monoclinic PtLa$_{6}$S$_{5}$ (C2/m, #12); r2SCAN+rVV10; average partial charge on lanthanum by Bader partitioning: 1.60 e; average partial charge on platinum by Bader partitioning: -1.94 e; average partial charge on sulfur by Bader partitioning: -1.53 e
HfPd6Cu5 (Cmmm); r2SCAN; average partial charge on hafnium by Bader partitioning: 1.83 e; average partial charge on palladium by Bader partitioning: -0.44 e; average partial charge on copper by Bader partitioning: 0.17 e
monoclinic TiSc$_{2}$Li$_{2}$S$_{6}$ (C2/m, #12); r2SCAN; average partial charge on lithium by Bader partitioning: 0.91 e; average partial charge on scandium by Bader partitioning: 1.86 e; average partial charge on titanium by Bader partitioning: 1.92 e; average partial charge on sulfur by Bader partitioning: -1.24 e
tetragonal Y$_{8}$Ge$_{5}$P (I-4, #82); r2SCAN; average partial charge on yttrium by Bader partitioning: 1.60 e; average partial charge on germanium by Bader partitioning: -2.16 e; average partial charge on phosphorus by Bader partitioning: -2.03 e
cubic ScTlFr$_{2}$F$_{6}$ (Fm-3m, #225); r2SCAN; average partial charge on francium by Bader partitioning: 0.93 e; average partial charge on thallium by Bader partitioning: 0.87 e; average partial charge on scandium by Bader partitioning: 2.22 e; average partial charge on fluorine by Bader partitioning: -0.83 e
cubic Ba$_{2}$Ge (Fm-3m, #225); r2SCAN; average partial charge on barium by Bader partitioning: 1.13 e; average partial charge on germanium by Bader partitioning: -2.25 e
monoclinic Zr$_{2}$NiNaF$_{11}$ (C2/m, #12); r2SCAN+U; average partial charge on sodium by Bader partitioning: 0.92 e; average partial charge on nickel by Bader partitioning: 1.55 e; average partial charge on zirconium by Bader partitioning: 2.90 e; average partial charge on fluorine by Bader partitioning: -0.75 e
orthorhombic Al$_{12}$Ga$_{2}$Zn$_{5}$ (Immm, #71); r2SCAN; average partial charge on zinc by Bader partitioning: -0.48 e; average partial charge on gallium by Bader partitioning: -0.85 e; average partial charge on aluminum by Bader partitioning: 0.34 e
rhombohedral Cr$_{3}$InMn$_{2}$Se$_{8}$ (R-3m, #166); r2SCAN; average partial charge on manganese by Bader partitioning: 1.15 e; average partial charge on indium by Bader partitioning: 1.26 e; average partial charge on chromium by Bader partitioning: 1.29 e; average partial charge on selenium by Bader partitioning: -0.93 e
triclinic Zn$_{3}$Cu$_{2}$Ir$_{2}$ (P-1, #2); r2SCAN; average partial charge on iridium by Bader partitioning: -0.75 e; average partial charge on copper by Bader partitioning: 0.09 e; average partial charge on zinc by Bader partitioning: 0.44 e
Ca2PdSi (P21/m); r2SCAN; average partial charge on calcium by Bader partitioning: 1.36 e; average partial charge on palladium by Bader partitioning: -1.53 e; average partial charge on silicon by Bader partitioning: -1.19 e
tetragonal AgRuLa$_{2}$N (P4/mmm, #123); r2SCAN; average partial charge on lanthanum by Bader partitioning: 1.49 e; average partial charge on ruthenium by Bader partitioning: -0.40 e; average partial charge on silver by Bader partitioning: -1.09 e; average partial charge on nitrogen by Bader partitioning: -1.48 e